Relaxed structures from a DFT study of a free-standing (111) film of 5 cation layers cut from polar orthorhombic (Pca21) HfO2; polar axis c, with 1 × (3 O replaced by 2 N) on each face per 45 Å² cell

They can include metastable forms, forms that only their symmetry keeps from distorting, and reference structures, such as a clean host or a free molecule. Many lattices were held, and may come from another functional. Learned potentials proposed many of the starting structures, and made any amorphous part.

A film (20 Hf, 4 N and 34 O atoms), relaxed in r2SCAN+rVV10:
58
Lattice="7.1084 0 0 3.5377 6.319 0 0 0 27.4" pbc="T T F"
O 8.811 4.746 6.997
O 5.074 5.754 7.026
O 7.079 2.46 7.188
O 3.34 2.589 7.218
Hf 1.698 1.396 7.677
Hf 6.986 4.639 7.778
Hf 3.469 4.697 7.883
Hf 5.187 1.731 7.951
O 3.661 0.312 8.262
O 5.246 3.711 8.422
O 6.582 0.255 8.638
N 1.683 1.527 9.648
N 7.297 4.477 9.805
O 4.865 1.843 9.889
O 3.371 4.37 10.02
Hf 3.493 0.371 10.466
Hf 5.51 3.649 10.631
Hf 7.151 0.316 10.725
Hf 8.814 3.315 10.818
O 5.356 5.664 11.258
O 6.981 2.253 11.398
O 8.794 6.193 11.45
O 3.009 2.007 11.82
O 5.17 3.46 12.648
O 8.257 3.94 12.686
O 0.143 0.207 12.938
O 3.416 0.043 13.543
Hf 7.039 2.411 13.56
Hf 8.949 5.661 13.595
Hf 5.243 5.312 13.683
Hf 3.592 2.185 13.779
O 3.373 4.22 14.233
O 5.423 1.367 14.299
O 1.636 2.001 14.507
O 6.424 3.96 14.791
O 4.683 5.931 15.538
O 8.723 5.39 15.651
O 3.636 2.208 15.968
Hf 3.464 4.396 16.38
Hf 1.8 1.294 16.613
O 6.955 2.068 16.609
Hf 7.085 4.207 16.736
Hf 5.198 0.954 16.786
N 6.834 6.222 17.229
O 8.986 3.492 17.45
O 5.045 3.823 17.49
O 10.284 5.965 17.677
O 1.695 1.302 18.762
N 5 1.302 18.802
O 7.011 4.255 18.879
Hf 6.88 6.304 19.228
Hf 5.233 3.257 19.514
Hf 6.845 0.246 19.59
Hf 8.672 3.246 19.599
O 4.979 5.4 20.039
O 8.878 5.322 20.164
O 3.394 2.997 20.288
O 6.975 2.239 20.403

A film (20 Hf, 4 N and 34 O atoms), relaxed in r2SCAN+rVV10:
58
Lattice="7.1084 0 0 3.5377 6.319 0 0 0 27.6" pbc="T T F"
N 5.227 5.734 7.003
O 8.82 4.903 7.125
O 7.089 2.561 7.303
O 3.353 2.531 7.442
Hf 1.593 1.322 7.81
Hf 6.938 4.712 7.762
Hf 3.571 4.77 7.886
Hf 5.22 1.726 8.145
O 3.682 0.26 8.652
O 5.3 3.734 8.66
N 6.824 0.347 8.759
O 1.822 1.686 9.83
O 7.325 4.393 9.996
O 4.918 1.844 10.127
O 3.41 4.353 10.273
Hf 3.531 0.433 10.709
Hf 7.099 0.279 10.785
Hf 5.509 3.665 10.785
Hf 8.866 3.4 11.023
O 5.375 5.713 11.297
O 7.039 2.235 11.54
O 8.803 6.054 11.579
O 3.004 2.03 12.007
O 5.19 3.481 12.809
O 8.28 3.92 12.896
O 0.145 0.173 13.145
O 3.427 0.023 13.657
Hf 7.051 2.372 13.689
Hf 8.971 5.646 13.793
Hf 5.25 5.303 13.882
Hf 3.584 2.173 13.97
O 3.385 4.194 14.436
O 5.418 1.362 14.452
O 1.635 1.956 14.687
O 6.447 3.932 14.965
O 4.71 5.891 15.746
O 8.737 5.388 15.837
O 3.637 2.177 16.156
Hf 3.468 4.37 16.577
Hf 1.805 1.268 16.805
O 6.96 2.039 16.808
Hf 7.082 4.18 16.911
Hf 5.202 0.939 16.989
N 6.842 6.194 17.423
O 8.985 3.469 17.631
O 5.049 3.784 17.679
O 10.289 5.938 17.874
O 1.703 1.278 18.953
N 5.003 1.275 19.002
O 7.013 4.224 19.066
Hf 6.885 6.27 19.42
Hf 5.239 3.23 19.708
Hf 6.849 0.217 19.786
Hf 8.674 3.219 19.786
O 4.986 5.374 20.23
O 8.877 5.296 20.354
O 3.397 2.981 20.478
O 6.981 2.211 20.597
